Computed values

We ran r2SCAN on an O atom (bonded to 2 In and 3 Zn; to 2 In and 2 Zn without the defect; 3.80 Å from the defect) at an O vacancy (charge +2; the missing O was bonded to 1 In, 1 Ga and 2 Zn; nearest metals In at 2.3 Å, Zn at 2.4 Å, Zn at 2.5 Å, Ga at 2.8 Å and Zn at 3.4 Å) in reduced-density amorphous InGaZnO4 (ρ = 5.24 g cm⁻³) (remark: not checked against measurements; a learned potential made the glass; without the cell's charged background, about 0.2 eV higher per unit of positive charge; with the core hole its sign may differ) and found that its initial-state oxygen 1s core-electron binding energy minus its mean value in the film without defects is 0.25 eV and its ΔEB(O 1s, initial state) with respect to the same site in the defect-free cell is 0.14 eV.